DFT results

Ru(EtCp)2 adsorbed on 4H-SiC(0001), with one H on each top Si atom (molecularly adsorbed at 1.02 per nm²) was studied in rev-vdW-DF2//r2SCAN+rVV10 (remark: not checked against measurements), where its adsorption energy (negative if bound) equals -0.58 eV.

RuCp2 adsorbed on amorphous SiO2 with 4.1 F per nm² (molecularly adsorbed at 0.69 per nm²) was studied in rev-vdW-DF2//r2SCAN+rVV10 (remark: not checked against measurements; one small patch, and a learned potential made the glass; the surface is metastable, as it has a lower form), where its adsorption energy (negative if bound) equals -0.51 eV.

Within r2SCAN+rVV10, Zr(NMe2)4 adsorbed on bare C54-TiSi2(001) (molecularly adsorbed at 0.64 per nm²) (remark: not checked against measurements; the thin slab distorts; the surface is metastable, as it has a lower form; a bond of the surface opens) is found to have an adsorption energy (negative if bound) of -3.63 eV.

HfCp2Me2 adsorbed on amorphous Si3N4 with 4.3 NH2 and 4.3 NH per nm² (coverage 0.86 per nm², intact) was studied in rev-vdW-DF2//r2SCAN+rVV10 (remark: not checked against measurements; one small patch, and a learned potential made the glass; the surface is metastable, as it has a lower form), where its adsorption energy (negative if bound) equals -0.73 eV.

Within RPBE//rev-vdW-DF2, MoBr$_{4}$ adsorbed on the Mo (110) facet (remark: the same calculation in rev-vdW-DF2 missed its lab check; some starts fell apart, so it may be short-lived) is found to have an adsorption energy (negative if bound) of -4.08 eV and a formation energy (against Mo(s), HBr(g) and H2(g)) of -5.12 eV.

acetic acid adsorbed on clean Ir(111) (molecularly adsorbed at 0.98 per nm²) was studied in rev-vdW-DF2 (remark: the same calculation in r2SCAN+rVV10 missed its lab check), where its adsorption energy (negative if bound) equals -0.80 eV.

AlH2(Me-amd) adsorbed on Al/Rh-terminated RhAl(110) (Me-amd: N,N'-dimethylacetamidinate) was studied in RPBE//rev-vdW-DF2 (remark: the same calculation in rev-vdW-DF2 missed its lab check), where its adsorption energy (negative if bound) equals -2.54 eV and its formation energy (against Al(s), CH4(g), NH3(g) and H2(g)) equals 2.45 eV.

Within vdW-DF2, OH adsorbed on TiN(111) terminated by a NH monolayer that continues the N sublattice (molecularly adsorbed at 1.08 per nm²) (remark: not checked against measurements; an idealized termination; a bond of the surface opens) is found to have an adsorption energy (negative if bound) of -3.42 eV.

Within rev-vdW-DF2//r2SCAN+rVV10, ethylene glycol adsorbed on hydroxylated α-Al2O3(0001), with 15.3 bridging OH per nm² (molecularly adsorbed at 0.73 per nm²) (remark: not checked against measurements) is found to have an adsorption energy (negative if bound) of -0.97 eV.

Within r2SCAN+rVV10//rev-vdW-DF2, Al(N(CH3)2)2(dmap) adsorbed on Al/Ni-terminated NiAl(110) (dmap: 1-dimethylamino-2-propoxide) (remark: the same calculation in rev-vdW-DF2 missed its lab check) is found to have an adsorption energy (negative if bound) of -2.67 eV and a formation energy (against Al(s), CH4(g), H2O(g), NH3(g) and H2(g)) of 4.61 eV.

Within RPBE//rev-vdW-DF2, CH$_{3}$CH$_{2}$CH$_{2}$CH$_{3}$/NiSi(111) with mixed Ni/Si termination (remark: the same calculation in rev-vdW-DF2 missed its lab check) is found to have an adsorption energy (negative if bound) of 0.22 eV and a formation energy (against CH4(g) and H2(g)) of 2.60 eV.

SnCl4 adsorbed on hydroxylated monoclinic HfO2(-111), with 2.3 terminal OH and 2.3 bridging OH per nm² (coverage 0.76 per nm², intact) was studied in RPBE-D3//r2SCAN+rVV10 (remark: not checked against measurements; a bond of the surface opens), where its adsorption energy (negative if bound) equals -1.51 eV.